* CH3OH adsorbed on Ru(0001) precovered with 11.8 O per nm², 1.02 nm² cell: rev-vdW-DF2 minimum bond length from adsorbed-species oxygen to surface ruthenium 2.21 angstrom, longest intra-adsorbate C-H bond length 1.10 angstrom, length of the C–O bond in the adsorbed state 1.46 angstrom, length of the O–H bond in the adsorbed state 0.98 angstrom